DFT results

We ran r2SCAN+rVV10 on the hydroxylated (111) surface of MgO bearing 13.1 bridging OH groups per nm², following uptake of 2.2 HCl molecules per nm² (surface area of 0.92 nm² per cell) (remark: from a provisional projection) and found that its ⟨ICOHP⟩ of intact O–Mg back bonds, before modification, surface O sites taking up 1 added H is -1.52 eV and its mean ICOHP of the intact O–Mg back bonds after modification, for surface O bonded to 1 added H is -0.82 eV.